DFT results

Crystal; Symmetry; Functional; Remark; ΔH_mix relative to SrSiS3 (Pm-3m) and SrGeS3 (Pm-3m) [meV per atom]
Sr2SiGeS6; Fm-3m; PBEsol; doubtful: the cell and its end members may not have kept one structure; -12.10